tetragonal Y2Ni4ZnAs3 in P-4m2, neutral vacancy on the Ni sublattice (site 3 of 3), 30-atom cell, chemical potentials of the pure elements by r²SCAN -> E_f 0.51 eV
orthorhombic TaNb2W4Mo in Pmmm, neutral vacancy on the Ta sublattice, 32-atom cell, chemical potentials of the pure elements by PET-MAD-S 1.6 (machine-learned potential) -> E_f 3.00 eV
monoclinic Pb7S3Se4 in C2/m, neutral S on the Se site (site 2 of 2), 42-atom cell, chemical potentials of the pure elements by rSCAN (remark: doubtful: it includes the strain energy of another functional's geometry) -> E_f 0.03 eV
monoclinic SrAg4In8 in C2/m, neutral In on the Ag site, 26-atom cell, chemical potentials of the pure elements by SevenNet-l3i5 (machine-learned potential) -> E_f 0.23 eV
tetragonal Sc3RhGa2 in P4/mmm, neutral vacancy on the Ga sublattice, 24-atom cell, chemical potentials of the pure elements by GGA-PBEsol -> E_f 1.54 eV
cubic LiTaIrAl in F-43m, neutral vacancy on the Ir sublattice, 32-atom cell, chemical potentials of the pure elements by GGA-PBEsol -> E_f 6.08 eV
orthorhombic YRhAuAg in Pmmm, neutral vacancy on the Rh sublattice, 32-atom cell, chemical potentials of the pure elements by HSE06 (remark: doubtful: it includes the strain energy of another functional's geometry) -> E_f 1.97 eV
monoclinic Mo3VS6Se2 in Cm, neutral vacancy on the S sublattice (site 6 of 6), 24-atom cell, chemical potentials of the pure elements by SevenNet-l3i5 (machine-learned potential) (remark: doubtful: it includes the strain energy of another functional's geometry) -> E_f 2.20 eV
orthorhombic CuIrGeS4 in Imma, neutral interstitial H, 28-atom cell, chemical potentials of the pure elements by r²SCAN+D3(BJ)-ATM -> E_f 1.43 eV
MgCdZn6S8 in P-42m, neutral Zn vacancy (site 3 of 3), 32-atom cell, from the pure elements by HSE06 (remark: doubtful: it includes the strain energy of another functional's geometry) -> E_f 5.34 eV
Ga3AlP3As in Pmm2, neutral As vacancy, 32-atom cell, from the pure elements by SCAN+rVV10 (remark: doubtful: it includes the strain energy of another functional's geometry) -> E_f 3.68 eV
monoclinic Y4N2STe2 in C2/m, neutral interstitial H, 27-atom cell, chemical potentials of the pure elements by HSE06 (remark: doubtful: it includes the strain energy of another functional's geometry) -> E_f 0.36 eV
tetragonal Ti3Ni4As4 in I-42m, neutral interstitial He, 33-atom cell, chemical potentials of the pure elements by MACE-MPA-0 (machine-learned potential) -> E_f 0.66 eV
triclinic Sn3Ge9Si2 in P1, neutral vacancy on the Ge sublattice (site 8 of 9), 28-atom cell, chemical potentials of the pure elements by PET-OMat-S (machine-learned potential) -> E_f 1.49 eV
trigonal B3P2As in P3m1, neutral vacancy on the As sublattice, 24-atom cell, chemical potentials of the pure elements by PBEsol+D3(BJ) (remark: doubtful: it includes the strain energy of another functional's geometry) -> E_f 5.25 eV
LaPt3Al2 in P6/mmm, neutral Al vacancy, 36-atom cell, from the pure elements by HSE06 (remark: doubtful: it includes the strain energy of another functional's geometry) -> E_f 2.22 eV